DFT results

Calculations on the reaction O-H* + Hf(NEtMe)4 → O-Hf(NEtMe)3* + HNEtMe (first ligand exchange) on hydroxylated hexagonal La2O3(0001), with 10.0 OH per nm² (1.20 nm² cell) with ωB97M-V//r2SCAN+rVV10 (remark: not checked against measurements) yield a pre-reaction adsorption energy, negative when bound of -2.07 eV, a ΔE$_{rxn}$ from the separated reactants to the separated products of -2.43 eV, a reaction energy ΔE, separated reactants → separated products, at the most favorable site found of -2.59 eV, a reaction energy ΔE, separated reactants → adsorbed products (before desorption) of -2.84 eV and an energy required to desorb the gaseous product of 0.41 eV.